[r2SCAN] Sc5TiZn4 in No. 123: bulk modulus = 79 GPa